DFT results

| formula | symmetry | system | functional | remark | result | observed |
|---|---|---|---|---|---|---|
| ordered GeSe0.5Te0.5 | P4/mmm | - | DFT (r2SCAN) | - | atomic volume 24 Å³/atom | - |
| NbSeTe | P3m1 | - | PBE+D3(BJ) | - | ΔE_f -0.6 eV atom⁻¹ | - |
| Ta6WGe7 | C2/m | - | DFT (r2SCAN) | - | ΔE_f 0.1 eV atom⁻¹ | - |
| hexagonal CrTe | - | (0001)-plane biaxial strain: +2% | WC | not the ground state | total magnetic moment per atom 0.0 Bohr magnetons per atom | unstrained CrTe (P63/mmc): saturation moment per atom 1.25 μB (0 K) |
| Na2NiAs2 | Cmcm | - | PET-OMat-S (machine-learned potential) | - | incompressibility 31 GPa | - |
| Zr2Pd3AlCl2 | I-4m2 | same cell size and shape as Ti2Pd3AlCl2 | PBE+D3(BJ) | - | mean NN distance 2.536 Å; mean bond length between the Zr site and its 6 nearest neighbours 2.655 Å | - |
| Sc2Pt3Si2 | Pbam | +2.25% equibiaxial strain in (010), other strain components zero | PW91 | - | density of states N(E) averaged over approximately E_F ± 0.4 eV 0.276 states/eV per atom | - |
| Hg2PCl | R3m | - | PET-MAD-S 1.6 (machine-learned potential) | - | lowest zone-centre optic mode frequency (negative when imaginary) -29.84 cm^-1 | - |
| CsRbHfF6 | P3m1 | +2% strain applied along the [11-20] axis | HSE06@PBE | - | calculated energy band gap 9.2 eV | - |
| Sn7Si9 | R3m | -1.5% biaxial strain in the (0001) plane | DFT (LDA) | - | strain energy 5.686 meV per atom; avg. in-plane stress (+ = tension) -2.385 GPa | - |
| Li2Zn2GaSb | Pm | - | DFT-PBE | - | ΔE_f -0.3 eV atom⁻¹ | - |
| Al4Sb3P | P-43m | +3% uniaxial strain along [111], other dimensions held | DFT-PBEsol | - | lowest zone-centre optic mode frequency (negative when imaginary) 69.04 cm^-1 | - |
| RuAl2 | I4/mmm | pressure: 5 GPa | DFT-PBEsol | without LO-TO splitting | top zone-centre optical mode 464 cm^-1 | - |
| Ga2AlPSb2 | P3m1 | (0001)-plane biaxial strain: +1.5% | DFT (r2SCAN) | - | atomic volume 27 Å³/atom | - |
| HfZrVSe6 | - | two-dimensional crystal, biaxial in-plane strain ε = +1% | PW91 | - | calculated energy band gap 0.0 eV | - |
| ordered Cd0.25Zn0.75O | Amm2 | - | DFT-PBEsol | - | Debye temperature (elastic) 304.9 K | - |
| CaMgTe4 | P21/c | - | PET-OMAD-S (machine-learned potential) | - | lowest zone-centre optic mode frequency (negative when imaginary) 14.78 cm^-1 | - |
| zincblende Si0.5Ge0.5 | - | - | DFT (LDA) | - | atomic volume 21 Å³/atom | - |
| CdBr2 | - | sheet, -0.75% biaxial strain in its plane | DFT (r2SCAN) | - | lowest zone-centre optic mode frequency (negative when imaginary) 75.51 cm^-1 | - |
| α-BeO | - | +3% uniaxial deformation along [0001], cell otherwise fixed | DFT-PBEsol | - | lowest zone-centre optic mode frequency (negative when imaginary) 316.1 cm^-1; orientationally averaged electronic relative permittivity ε_r,∞ 3.138 | unstrained BeO (wurtzite, P63mc): electronic permittivity 3 |
| FePd | P63/mmc | (0001)-plane biaxial strain: +2% | DFT-PBEsol | - | cell length a 2.727 Å; length of lattice vector c 8.447 Å; theoretical density 9.907 g/cm³; mean NN distance 2.634 Å; shortest Fe–X distance (X in the first shell) 2.634 Å; longest center-to-vertex distance in the Fe coordination polyhedron 2.727 Å | - |
| Hf3Cu4As2 | P-62m | - | DFT (LDA) | - | ΔE_f -0.5 eV atom⁻¹ | - |
| Hf3W2N5 | R-3m | - | MACE-MPA-0 (machine-learned potential) | - | lowest zone-centre optic mode frequency (negative when imaginary) 47.77 cm^-1 | - |
| NaCdP | P63mc | - | DFT-PBEsol | - | G_Hill 16.20 GPa; Young's modulus (Voigt–Reuss–Hill average) 41.69 GPa; c11 98.60 GPa; c12 42.98 GPa; c13 5.89 GPa; c33 37.05 GPa | - |